DFT results

With rev-vdW-DF2, we obtain for SnSe (F-43m) an energy per atom referenced to the Cmcm structure of 310.7 meV per atom. With rSCAN, we obtain for CePt (R$\bar{3}$m, #166) (remark: doubtful: it includes the strain energy of another functional's geometry) an energy per atom referenced to the Cmcm structure of 701.0 meV per atom.